DFT results

Crystal, Symmetry, Theory, Energy of mixing from CdHgSe2 and ZnCdSe2 in the Cm structure [meV/atom]
monoclinic ZnCd2HgSe4, Cm, LDA+U, 9.152